Simulation summary

1. Co0.79Fe0.11Y0.1 amorphous alloy: DFT-r2SCAN (remark: a learned potential made the glass) mass density 7.960 g cm⁻³, ⟨CN⟩ 12.4, bond length (mean) 2.617 angstrom, ΔE_f 0.0354 eV/atom
2. W0.55Ni0.3B0.15 amorphous alloy: DFT-r2SCAN (remark: a learned potential made the glass) mass density 15.39 g cm⁻³, ⟨CN⟩ 12.0, bond length (mean) 2.633 angstrom, ΔE_f 0.144 eV/atom
3. amorphous aluminum yttrium silicon oxynitride (Al0.38Y0.32Si0.3O1.348N0.201): r2SCAN+rVV10 (remark: a learned potential made the glass) mass density 3.707 g cm⁻³, E 112 GPa, mean number of nearest neighbours around a cation 4.85, bond length (mean) 1.984 angstrom, ΔE_f -3.08 eV/atom
4. a-InZnOx (In:Zn = 70:30): r2SCAN+rVV10 (remark: a learned potential made the glass) mass density 6.663 g cm⁻³, E 108 GPa, mean number of nearest neighbours around a cation 5.23, bond length (mean) 2.117 angstrom, ΔE_f -1.72 eV/atom
5. Fe0.59B0.27Nb0.14 amorphous alloy: DFT-r2SCAN (remark: a learned potential made the glass) mass density 7.455 g cm⁻³, bond length (mean) 2.492 angstrom, ΔE_f -0.0368 eV/atom
6. a-Si0.8Ti0.2Ox: r2SCAN+rVV10 (remark: a learned potential made the glass) mass density 2.435 g cm⁻³, E 63.6 GPa, mean number of nearest neighbours around a cation 4.07, bond length (mean) 1.665 angstrom, ΔE_f -3.02 eV/atom
7. a-Sn0.76In0.12Ga0.06Zn0.06O1.85: r2SCAN+rVV10 (remark: a learned potential made the glass) mass density 6.530 g cm⁻³, E 131 GPa, mean number of nearest neighbours around a cation 5.75, bond length (mean) 2.072 angstrom, ΔE_f -1.76 eV/atom
8. a-Te0.54Sb0.38Ge0.08: r2SCAN+rVV10 (remark: a learned potential made the glass) mass density 5.826 g cm⁻³, E 22.2 GPa, ⟨CN⟩ 2.70, bond length (mean) 2.859 angstrom, ΔE_f 0.0270 eV/atom